1. InGaZnO4, recoiling O atom, layered, Ga/Zn-ordered structure, axes b < a < c, bonded to 2 Ga and 2 Zn, 182-atom cell at 0 K, kicked about 3° off the line of one of its bonds, towards that neighbour, 3° from pointing at a bonded neighbour, 82° from the c axis, on a line that passes 0.1 Å from the Ga atom 1.9 Å ahead, one trajectory after a recoil of 35.7 eV: r2SCAN molecular dynamics (remark: may be off, as a trajectory didn't conserve energy well) primary knock-on atom (PKA) kinetic energy E_k at a simulation time of 27.52 fs 11.23 eV, primary knock-on atom (PKA) kinetic energy E_k at a simulation time of 41.48 fs 2.84 eV, primary knock-on atom (PKA) kinetic energy E_k at a simulation time of 63.49 fs 1.40 eV, primary knock-on atom (PKA) kinetic energy E_k at a simulation time of 95.24 fs 0.51 eV, primary knock-on atom (PKA) kinetic energy E_k at a simulation time of 140.24 fs 0.11 eV, primary knock-on atom (PKA) kinetic energy E_k at a simulation time of 207.74 fs 0.14 eV
2. boron nitride (F-43m), vacancy-mediated fluorine diffusion on the nitrogen sublattice, path: the lowest for long-range travel, charge +3: DFT-r2SCAN (remark: the pair may not be bound; a rival form or path lies close; not checked against measurements) lowest principal component of the activation elastic dipole tensor, transition state minus the orientation average of the ground state (positive if the crystal expands) -8.9 eV, ΔP_2 (ΔP_1 ≤ ΔP_2 ≤ ΔP_3), principal values of the saddle-point elastic dipole minus the orientation-averaged ground-state dipole, positive = expansive -1.6 eV, ΔP_max, largest principal elastic dipole of the transition state after subtracting the orientation-averaged ground-state dipole (positive for dilatation of the crystal) 35.4 eV
3. Sc-terminated ScSi(010) with one Si atom 5.4 Å below the surface replaced by Nb, lattice constants c < a < b: BEEF-vdW on rescaled rev-vdW-DF2 geometries (remark: the same calculation in rev-vdW-DF2 missed its lab check on pure metals) reaction energy ΔE for host + Nb(s) → Nb-substituted host + Si(s) 3.59 eV
4. SiO2 (amorphous, low density), reaction Si-O + HCl → Si-Cl + H-O of one molecule with one Si-O bond, one scissile bond of 1.62 Å selected for a low-lying transition state, with 4 O around the target Si and 2 Si around the leaving O, whose other bond is at 123° to it: PBE0-D3(BJ) on r2SCAN+rVV10 geometries (remark: the glass is a bond-switching model; the attacked bond doesn't fully break) calculated gamma-point energy gap of the simulation cell at the TS geometry 7.24 eV, calculated Γ–Γ gap of the periodic cell in the product configuration 7.28 eV
5. silicon dangling bond back-bonded to three silicon atoms near the interface of HfSiO4 with Si(001), 0.5 Å into the Si from interface 2, the lower (001) face of Si against HfSiO4, total charge -1, reaction: Si-H → H in one of that atom's back bonds: DFT-r2SCAN (remark: one path at one site in one model; a carrier stays in the bands, so the reacting atoms have another charge; only H's modes are counted; the same calculation in HSE06 missed its lab check) forward-barrier shift from zero-point motion with hydrogen -0.050 eV, zero-point energy contribution to the forward reaction barrier for deuterium -0.035 eV, change in reverse barrier height due to zero-point energy, H case -0.021 eV, zero-point energy correction to the reverse barrier for deuterium -0.015 eV, zero-point vibrational energy (ZPVE) correction to the energy of reaction, with H -0.029 eV, difference in zero-point energy between products and reactants, with deuterium -0.021 eV
6. SrF2(111), reaction Sr* + 2 F* + iPrOH(g) → Sr vacancy + SrF(OiPr)(g) + HF(g) at a top Sr atom (originally bonded to 7 F), 1.29 nm² surface cell: r2SCAN+rVV10 (remark: this method missed its lab check on which materials etch) ΔE_overall per atom removed 7.50 eV
7. Au_i in amorphous Ta39Al14N47, seeded in the largest open-volume sites and relaxed, site-averaged: PBEsol on r2SCAN geometries (remark: not checked against measurements; a learned potential made the glass) solution energy with bulk gold as the reference state 1.65 eV
8. Ti cluster with 5 atoms on Rh(111), lowest-energy structure found, unreacted with the surface: DFT-PBEsol (remark: the same calculation in r2SCAN+rVV10 missed its lab check; a larger cell may hold a lower, longer shape) E_b/n relative to isolated adatoms (positive = attractive) -0.41 eV, energy to remove one atom from the cluster as an isolated adatom -0.85 eV, energy per atom relative to the bulk metal -0.86 eV, per-atom atomization energy of the supported cluster, to free atoms and the bare surface 6.68 eV
9. C-type yttrium(III) oxide, diffusion of interstitial phosphorus, path: the lowest for long-range travel, charge -1: DFT-r2SCAN (remark: a rival form or path lies close; not checked against measurements) diffusion barrier at -1.5% volume change under isotropic (hydrostatic) strain 1.216 eV, diffusion barrier at +1.5% volume change under isotropic (hydrostatic) strain 1.105 eV, minimum hopping barrier among orientations at ε_biaxial = -2% in the (001) plane 1.294 eV, minimum hopping barrier among orientations at ε_biaxial = +2% in the (001) plane 1.041 eV, minimum hopping barrier among orientations at ε = -1% under uniaxial stress σ ∥ [110] 1.190 eV, minimum hopping barrier among orientations at ε = +1% under uniaxial stress σ ∥ [110] 1.169 eV
10. ZnO(0001) (wurtzite, hydroxylated, 5.6 bridging OH/nm²), surface O atom (bonded to H and Zn, and to In of the adsorbate; donating an H bond to O; 0.5 Å above the adsorbate-free surface's top heavy atom) beside the adsorbed product of the step O-H* + InEt3 → O-InEt2* + C2H6, coverage 0.92 × 10¹⁴ cm⁻²: HSE06 ΔSCF on r2SCAN+rVV10 geometries (remark: its lab check passed, but had no case like this; the slab has an unscreened polarization field; the slab's own field lowers the top's lines by roughly 0.2 eV against the substrate's; the product may have lower forms) binding energy E_b of the oxygen 1s level with respect to the vacuum level of the surface without adsorbates (calibrated to one measured line) 534.05 eV, O 1s binding energy shift relative to the substrate peak 0.93 eV
11. Ni(iPr-amd)2* → Ni(CH3CH(CH2)NC(CH3)NCH(CH3)CH3)(iPr-amd)* + H* on Al/Ni-terminated NiAl(110) at a C2H5 precoverage of 4.9 nm⁻², 1.64 nm² cell, iPr-amd: N,N'-diisopropylacetamidinate: harmonic transition-state theory on RPBE//rev-vdW-DF2 (remark: the barrier may be too high, as the path starts above the reactants' lowest state; may be too fast, as any rise to the separated fragments isn't counted; the reactant is unbound in this method, so this means little) base-10 logarithm of the forward reaction rate constant in s⁻¹ at 200 °C -23.1, base-10 logarithm of the forward reaction rate constant in s⁻¹ at 300 °C -17.0, base-10 logarithm of the forward reaction rate constant in s⁻¹ at 400 °C -12.7
12. aqueous cleavage of the Si-Si bond of Si(OH)3-SiH2CH3 (a cluster model of carbon-doped silicon) by F⁻, plus 3 explicit H2O, etchant conc. 1 M, proceeding associatively: ωB97M-V/C-PCM//B3LYP-D4 (remark: this method missed its lab check) G_rel of the reactant complex (RC) at 25 °C, with the infinitely separated reactants set to zero 8.1 kJ/mol, G_rel of the 1st TS (forming Si–F bond, 25 °C, zero at separated reactants) 40.1 kJ/mol, free energy of intermediate 1 (adduct) at 25 °C with respect to the separated reactants 26.6 kJ/mol, free energy of the Si–Si cleavage transition state TS2 at 25 °C relative to the reactants at infinite separation 64.6 kJ/mol, G(INT2) − G(separated reactants) at 25 °C (bond broken, new group on the center) 39.6 kJ/mol, free energy of the product complex with respect to the isolated reactants at 25 °C -91.0 kJ/mol
13. a-Al3O3N, reaction Al-N + NH3 → Al-NH2 + H-N of one molecule with one Al-N bond, at a representative 1.91 Å Al–N bond, with the attacked Al coordinated by 1 O and 3 N, and the leaving N by 4 Al at 87°, 113° and 114° to that bond: PBE0-D3(BJ) on r2SCAN+rVV10 geometries (remark: barely checked against measurements; a learned potential made the glass; other bonds change too; probably about 0.2 eV too low, to judge by coupled cluster on molecules; the search is unsure in glasses with a metal; includes the molecule's move from another atom, where it may react more easily; the attacked bond doesn't fully break) E_act with respect to the molecule's most favorable state next to the bond 1.50 eV
14. a single Bi adatom on Cu(100): r2SCAN+rVV10 (remark: this method missed its lab check on barriers) E_a for hopping along the fast-diffusion direction 0.552 eV, exchange diffusion barrier with a surface atom 1.046 eV
15. hydrogen-terminated silicon (111) with one hydrogen atom on each outermost silicon atom, Br atom (bonded to Si of the surface; one of 2 alike) of reacted Br2 (split into 2 × Br (on Si)), coverage 0.87 × 10¹⁴ cm⁻²: PBEsol ΔSCF on r2SCAN+rVV10 geometries (remark: not checked against measurements; other products may be lower) Br 3d5/2 core-level shift (CLS) from Br bonded to Br in the free Br2 molecule -3.52 eV
16. WCl6 + HBr → WBrCl5 + HCl (gas-phase protonolysis): PBE0-D3(BJ)//ωB97X-D3(BJ) (remark: the same calculation in ωB97M-V missed its lab check on activation energies) enthalpy of activation at 298 K (singlet pathway, from separated reactants) 106.8 kJ/mol